DFT results

Crystal; System; Theory; Remark; Result
O interstitial in low-density amorphous InGaZnO4 (4.75 g/cm³); at a site where it rests at charge 0 as a peroxide ion, with O bonded to Zn at 1.95 Å, In at 2.15 Å, and O bonded to Zn at 2.12 Å, In at 2.29 Å, In at 2.31 Å, Fermi level at the conduction band minimum, against ½O2; HSE06 (relaxed in HSE06); "a learned potential made the glass; not checked against measurements, and a related check on crystals missed; one site in one model"; "formation energy (charge -1) 0.01 eV; formation energy (charge -2) -1.24 eV"
SiH2 on Rh(111); -; r2SCAN+rVV10//rev-vdW-DF2; "the same calculation in rev-vdW-DF2 missed its lab check; a bond is so stretched that an adsorbate may be little more than its pieces; some starts fell apart, so it may be short-lived; the slab's lower magnetic state isn't used"; formation energy (against SiH4(g) and H2(g)) -2.01 eV
cyclo[CH2CH2CH2CH2CH2CH2CH2CH] adsorbed on Ru(0001); -; rev-vdW-DF2; this method missed its lab check; formation energy (against CH4(g) and H2(g)) 5.08 eV
an O vacancy near the interface of Hf0.5Zr0.5O2/SiO2 on Si(001); 0.4 Å into the amorphous SiO2 from interface 3, the second interface of SiO2 with Hf0.5Zr0.5O2, at a site bonded to 1 Hf + 1 Si + 1 Zr, Fermi level at the VBM of Si, against O2 molecules; r2SCAN; "one site in one model; not converged with the cell's size; not checked against measurements"; "formation energy (charge +2) 6.62 eV; formation energy (charge +1) 7.11 eV"
one added water molecule (whole or as two hydroxyls) in amorphous Ga-Zn oxide (Ga:Zn = 1:5); at a site beside a void where it rests at charge 0 as two hydroxyls, with O bonded to Ga at 1.83 Å, Zn at 1.89 Å, and O bonded to Zn at 1.97 Å, Zn at 2.07 Å, Fermi level at the conduction band minimum, against water vapour; DD-PBE0; "a learned potential made the glass; not checked against measurements, and a related check on crystals missed; without dispersion; one site in one model; includes a lasting rearrangement of the glass"; formation energy (charge 0) -0.76 eV
fluorine-on-oxygen substitutional defect in amorphous indium-gallium-zinc oxide (In:Ga:Zn molar ratio of 3:2:1); at an O site with original Ga–O bonds of 1.88 and 1.89 Å and In–O bonds of 2.25 and 2.29 Å, E_F at the CBM, referenced to ½F2 and ½O2; HSE06; "a learned potential made the glass; not checked against measurements; one site in one model"; formation energy (charge +1) -0.46 eV
oxygen vacancy in amorphous Ga–Zn–O (Ga:Zn = 2:1); 17-site average, 2 Ga + 1 Zn around O, E_F = E_CBM, chemical potential from ½O2; HSE06; "a learned potential made the glass; not checked against measurements"; "formation energy (charge +2) 4.71 eV; formation energy (charge 0) 3.73 eV"
Ni/Si-terminated NiSi(111) with adsorbed CH3CNCH3; -; RPBE//rev-vdW-DF2; the same calculation in rev-vdW-DF2 missed its lab check; formation energy (against CH4(g), NH3(g) and H2(g)) 3.06 eV
adsorbed MoBr on tetragonal MoSi2(112) (Si termination, Si precoverage 7.3 nm⁻²); 1.24 nm² surface supercell; rev-vdW-DF2; "this method missed its lab check on clean surfaces; the search may have missed a lower arrangement of the layer"; "formation energy (against Mo(s), HBr(g) and H2(g)) -1.54 eV; change in adsorption energy from the clean surface (positive if weaker) 0.01 eV"
MoH2Cp adsorbed on Mo(321); -; r2SCAN+rVV10//rev-vdW-DF2; the same calculation in rev-vdW-DF2 missed its lab check; formation energy (against Mo(s), CH4(g) and H2(g)) 2.72 eV
CH3NHC on Si-terminated CoSi2(111); -; r2SCAN+rVV10//rev-vdW-DF2; the same calculation in rev-vdW-DF2 missed its lab check; formation energy (against CH4(g), NH3(g) and H2(g)) 2.45 eV
N dopant at the O site of amorphous In-Ga-O with cation ratio In:Ga = 1:2; at an O site with original bond lengths of 1.84 and 1.88 Å (Ga–O) and 2.17 Å (In–O), E_F at the CBM, relative to ½N2 and ½O2; HSE06; "a learned potential made the glass; not checked against measurements, and a related check on crystals missed; one site in one model"; formation energy (charge -1) 3.83 eV
C2 on Co(0001); -; RPBE//rev-vdW-DF2; the same calculation in rev-vdW-DF2 missed its lab check; formation energy (against CH4(g) and H2(g)) 4.13 eV
NH2NH on MeCp-covered Ir(111) (MeCp coverage 1.2 nm⁻²); 1.61 nm² surface supercell; RPBE//rev-vdW-DF2; the same calculation in rev-vdW-DF2 missed its lab check on clean surfaces; formation energy (against NH3(g) and H2(g)) 1.76 eV
fluorine interstitial (F_i) in amorphous In-Ga oxide with In:Ga = 1:1; fluoride site at q = -1, F–In bond lengths 2.16 and 2.18 Å, Fermi level at the CBM, referenced to ½F2; HSE06 (relaxed in HSE06); "a learned potential made the glass; not checked against measurements; one site in one model; includes a lasting rearrangement of the glass"; formation energy (charge -1) -3.17 eV
self-trapped holes (a peroxide at charge +2) in amorphous In-Zn oxide (In:Zn = 2:1); mean over sites at the top of the valence band, Fermi level at the conduction band minimum, against the perfect film; DD-PBE0; "a learned potential made the glass; not checked against measurements, and a related check on crystals missed"; formation energy (charge +2) 2.77 eV
OSiO adsorbed on the Si-terminated C54 TiSi2(111) surface; -; r2SCAN+rVV10//rev-vdW-DF2; the same calculation in rev-vdW-DF2 missed its lab check; formation energy (against H2O(g), SiH4(g) and H2(g)) -2.05 eV
Hf(N(CH3)2)3(NH3) adsorbed on Hf/N-terminated HfN(100); -; r2SCAN+rVV10//rev-vdW-DF2; "the same calculation in rev-vdW-DF2 missed its lab check; the program warned about an electronic state"; formation energy (against Hf(s), CH4(g), NH3(g) and H2(g)) 1.30 eV
Al(N(CH3)2) adsorbed on Al/Co-terminated CoAl(110); -; r2SCAN+rVV10//rev-vdW-DF2; "the same calculation in rev-vdW-DF2 missed its lab check; the slab's lower magnetic state isn't used"; formation energy (against Al(s), CH4(g), NH3(g) and H2(g)) 0.11 eV
N on O's site in amorphous In-Ga-Zn oxide (In:Ga:Zn = 2:2:1); at an O site originally bonded to Ga at 1.85 Å, Ga at 1.86 Å, In at 2.25 Å, Fermi level at the conduction band minimum, against ½N2 and ½O2; HISS; "a learned potential made the glass; not checked against measurements, and a related check on crystals missed; a single hole may be bound too weakly; one site in one model"; formation energy (charge 0) 4.70 eV
N on O's site in amorphous In-Ga-Zn oxide (In:Ga:Zn = 1:2:1); at an O site originally bonded to Ga at 1.84 Å, Ga at 1.87 Å, Zn at 2.33 Å, Fermi level at the conduction band minimum, against ½N2 and ½O2; HISS; "a learned potential made the glass; not checked against measurements, and a related check on crystals missed; one site in one model"; "formation energy (charge +1) 6.23 eV; formation energy (charge -1) 3.69 eV"
self-trapped holes (a peroxide at charge +2) in amorphous In-Ga-Zn oxide (In:Ga:Zn = 1:4:1); on atoms within a few Å of an O site at the top of the valence band, originally bonded to Ga at 1.82 Å, Ga at 1.91 Å, In at 2.10 Å, Fermi level at the conduction band minimum, against the perfect film; HSE06 (relaxed in HSE06); "a learned potential made the glass; not checked against measurements, and a related check on crystals missed; one site in one model"; formation energy (charge +1) 2.45 eV
CHCCH on Si-terminated TaSi2(10-12); -; optB88-vdW//rev-vdW-DF2; "the same calculation in rev-vdW-DF2 missed its lab check; the surface itself rearranges"; formation energy (against CH4(g) and H2(g)) 3.05 eV
near-interface oxygen vacancy in a-Al2O3/a-InGaZn4O7; 3.8 Å from interface 2 in a-InGaZn4O7, coordinated by 1 Ga, 1 In and 1 Zn, E_F at the a-InGaZn4O7 VBM, chemical potential referenced to O2 molecules; r2SCAN; "one site in one model; the defect moves or rebonds away from this site; a nearby site is lower; a lower state of another sort isn't counted; not converged with the cell's size; a lower structure may be missing; not checked against measurements"; formation energy (charge +2) 2.55 eV
CH3CCCCH3 adsorbed on Al/Rh-terminated RhAl(110); -; optB88-vdW//rev-vdW-DF2; the same calculation in rev-vdW-DF2 missed its lab check; formation energy (against CH4(g) and H2(g)) 5.37 eV
CH2NH2* on the N-terminated ε-TaN(10-11) surface; -; optB88-vdW//rev-vdW-DF2; the same calculation in rev-vdW-DF2 missed its lab check; formation energy (against CH4(g), NH3(g) and H2(g)) -0.63 eV
an O vacancy near the interface of amorphous Al2O3 on amorphous InGaZnO4; 4.3 Å into the amorphous Al2O3 from interface 1, at a site bonded to 4 Al, Fermi level at the VBM of amorphous InGaZnO4, against O2 molecules; HSE06; "one site in one model; includes a wider rearrangement of the stack; a lower structure may be missing; not checked against measurements"; formation energy (charge +2) -1.24 eV
Al(acac)Cl adsorbed on Al-terminated RuAl(100); acac: acetylacetonate; optB88-vdW//rev-vdW-DF2; the same calculation in rev-vdW-DF2 missed its lab check; formation energy (against Al(s), CH4(g), H2O(g), HCl(g) and H2(g)) -0.39 eV
a-In-Ga-Zn-O (In:Ga:Zn = 2:1:1) containing an F_i defect; site where it relaxes to a fluoride ion in the -1 charge state, F coordinated to two Zn (2.10, 2.19 Å) and one In (2.26 Å), Fermi level at the CBM, referenced to ½F2; HSE06; "a learned potential made the glass; not checked against measurements; one site in one model"; formation energy (charge -1) -2.88 eV
N/Ti-terminated TiN(100) with adsorbed CH3C(CH)O; -; r2SCAN+rVV10//rev-vdW-DF2; the same calculation in rev-vdW-DF2 missed its lab check; formation energy (against CH4(g), H2O(g) and H2(g)) 2.63 eV
adsorbed NH2 on the Ni-terminated (100) surface of δ-Ni2Si (axis convention b < a < c); -; r2SCAN+rVV10//rev-vdW-DF2; the same calculation in rev-vdW-DF2 missed its lab check; formation energy (against NH3(g) and H2(g)) -0.93 eV
MoI2 on Mo/N-terminated β-Mo2N(001); -; optB88-vdW//rev-vdW-DF2; "the same calculation in rev-vdW-DF2 missed its lab check; the program warned about an electronic state"; formation energy (against Mo(s), HI(g) and H2(g)) -3.26 eV